Simulation summary

1. hydroxylated (1̄11)-oriented monoclinic HfO₂ bearing 2.3 terminal hydroxyls and 2.3 bridging hydroxyls (OH) per nm², etch step *Hf + *OH + HBr(g) → *Hf-Br + H2O(g) (HBr turning OH into H2O), A = 1.31 nm² per surface cell: rev-vdW-DF2//r2SCAN+rVV10 (remark: not checked against measurements) adsorption energy before reaction (negative if bound) -0.52 eV, reaction energy (from the separated reactants to the separated products) -0.42 eV, reaction energy (from the separated reactants to the adsorbed products, before desorption) -1.50 eV, desorption energy of the gaseous product 1.08 eV
2. hydroxylated α-Al2O3(0001), with 15.3 bridging OH per nm², reaction O-H* + SiMe3(OMe) → O-SiMe3* + MeOH (first ligand exchange), 1.37 nm² cell: RPBE//r2SCAN+rVV10 (remark: not checked against measurements) adsorption energy before reaction (negative if bound) 0.20 eV, reaction energy (from the separated reactants to the separated products) 2.19 eV, reaction energy (from the separated reactants to the separated products, at the best site found) 0.81 eV, reaction energy (from the separated reactants to the adsorbed products, before desorption) 2.17 eV, desorption energy of the gaseous product 0.02 eV
3. clean Si(001)-2×1, with its top layer of Ge, reaction AsH3(g) → AsH2* + H* (dissociative adsorption) at the two atoms of one dimer (bare Ge and bare Ge), 2.36 nm² cell: RPBE//r2SCAN+rVV10 (remark: not checked against measurements) adsorption energy before reaction (negative if bound) -0.23 eV, reaction energy (from the separated reactants to the product) -1.04 eV
4. α-cristobalite SiO₂(101) surface with 4.9 single silanol groups/nm², reaction O-H* + SiH3(NSi2H6) → O-SiH2(NSi2H6)* + H2 (first ligand exchange), lateral cell size 1.63 nm²: HSE06-D3(BJ)//r2SCAN+rVV10 with a CCSD(T) cluster correction (remark: not checked against measurements) adsorption energy before reaction (negative if bound) -0.64 eV, reaction energy (from the separated reactants to the separated products) -1.60 eV, reaction energy (from the separated reactants to the adsorbed products, before desorption) -1.46 eV
5. slab of Si(111) whose top-layer atoms are each capped with one H, etch step (*Si)Ge(OH)3 + HF(g) → *SiH + GeF(OH)3(g) (HF breaking the last Ge-Si back bond), 1.15 nm² slab model: r2SCAN+rVV10 (remark: not checked against measurements) adsorption energy before reaction (negative if bound) -0.62 eV, reaction energy (from the separated reactants to the separated products) -0.03 eV, reaction energy (from the separated reactants to the adsorbed products, before desorption) -0.30 eV, desorption energy of the gaseous product 0.27 eV
6. uncovered W(110) surface, reaction aniline → NHPh* + H* (dissociative adsorption), lateral cell area of 1.13 nm²: r2SCAN+rVV10 (remark: not checked against measurements) adsorption energy before reaction (negative if bound) -3.68 eV, reaction energy (from the separated reactants to the product) -3.82 eV, reaction energy (from the separated reactants to the product, at the best site found) -4.29 eV
7. amorphous Si₃N₄ with NH₂ and NH surface densities of 4.3 and 4.3 nm⁻², etch step (*N)2(*NH)Si(NH2) + H2O(g) → (*N)(*NH)Si(NH2)(OH) + *NH (H2O breaking the Si-N back bond (to *N)), Si site with initial Si-N bond lengths of 1.71, 1.71, 1.81 and 1.85 Å, cleavage of the 1.85 Å bond, 1.16 nm² surface cell: r2SCAN+rVV10 (remark: not checked against measurements; one patch of a glass that a learned potential made; one site of one small amorphous model; the surface is metastable, as it has a lower form) adsorption energy before reaction (negative if bound) -0.72 eV
8. hydroxylated monoclinic ZrO₂(1̄11) with 4.5 bridging OH/nm², reaction O-H* + MoO2Cl2 → O-MoO2Cl* + HCl (first ligand exchange), lateral cell area of 1.33 nm²: HSE06-D3(BJ)//r2SCAN+rVV10 (remark: not checked against measurements) adsorption energy before reaction (negative if bound) -2.81 eV, reaction energy (from the separated reactants to the separated products) -2.13 eV, reaction energy (from the separated reactants to the adsorbed products, before desorption) -2.55 eV, desorption energy of the gaseous product 0.43 eV
9. bare anatase TiO₂ (101) slab, etch step *Ti + *OH + HCl(g) → *Ti-Cl + H2O(g) (HCl turning OH into H2O; once the site has reacted with 1 HCl), A = 1.16 nm² per surface cell: RPBE//r2SCAN+rVV10 (remark: not checked against measurements) adsorption energy before reaction (negative if bound) -0.11 eV, reaction energy (from the separated reactants to the separated products) 0.05 eV, reaction energy (from the separated reactants to the adsorbed products, before desorption) -0.10 eV, desorption energy of the gaseous product 0.14 eV
10. bare Pt(111), reaction SiMe3(NMe2) → SiMe3* + NMe2* (dissociative adsorption), 1.07 nm² cell: rev-vdW-DF2//r2SCAN+rVV10 (remark: not checked against measurements; its electronic state is in doubt) adsorption energy before reaction (negative if bound) -1.20 eV, reaction energy (from the separated reactants to the product) -0.99 eV, reaction energy (from the separated reactants to the product, at the best site found) -1.43 eV
11. Ge(111) whose top-layer Ge atoms each carry one Cl, etch step Cl2(g) → Cl (near the surface, with no covalent bond to it) + Cl (on its neighbour Ge), with the surface's Ge-Ge parted (the first reaction of Cl2 near the Ge-Ge back bond of (*Ge)3GeCl), A = 1.25 nm² per surface cell: r2SCAN+rVV10 (remark: not checked against measurements) adsorption energy before reaction (negative if bound) -0.17 eV
12. hydrogen-covered silicon (001)-2×1 surface with a single subsurface carbon atom immediately under the reacting site, reaction SiH4(g) + H* → SiH3* + H2(g) (exchange with a surface group; the molecule's Si atom gives one of its own H atoms to the leaving group, and takes the surface's) at a surface Si atom, lateral cell area of 2.36 nm²: RPBE//r2SCAN+rVV10 (remark: not checked against measurements) adsorption energy before reaction (negative if bound) 0.18 eV, reaction energy (from the separated reactants to the separated products) 0.15 eV, reaction energy (from the separated reactants to the adsorbed products, before desorption) 0.19 eV, desorption energy of the gaseous product -0.04 eV
13. chlorine-covered silicon (001)-2×1 surface with a single subsurface phosphorus atom immediately under the reacting site, reaction H2(g) + Cl* → H* + HCl(g) (exchange with a surface group; the two bonds swap partners) at a surface Si atom, lateral cell area of 2.36 nm²: rev-vdW-DF2//r2SCAN+rVV10 (remark: not checked against measurements) adsorption energy before reaction (negative if bound) -0.04 eV, reaction energy (from the separated reactants to the separated products) 0.78 eV, reaction energy (from the separated reactants to the adsorbed products, before desorption) 0.61 eV, desorption energy of the gaseous product 0.17 eV
14. Cl-covered Si₀.₇₅Ge₀.₂₅(001) 2×1 surface, epitaxially strained by −1.0% to match Si, reaction H(g) + Cl* → HCl(g) (abstraction by a radical) at a surface Si atom, lateral cell area of 2.36 nm²: RPBE//r2SCAN+rVV10 (remark: not checked against measurements; one random arrangement of the alloy) adsorption energy before reaction (negative if bound) 0.08 eV, reaction energy (from the separated reactants to the separated products) -0.72 eV, reaction energy (from the separated reactants to the adsorbed products, before desorption) -0.72 eV, desorption energy of the gaseous product -0.01 eV
15. clean (110) face of GaAs, reaction Mg(C5H5)2(g) → MgC5H5* + C5H5* (dissociative adsorption; MgC5H5 goes to the As atom and C5H5 to the Ga atom) at two bonded surface atoms (bare Ga and bare As), lateral cell area of 1.35 nm²: RPBE//r2SCAN+rVV10 (remark: not checked against measurements) adsorption energy before reaction (negative if bound) 0.31 eV, reaction energy (from the separated reactants to the product) 0.60 eV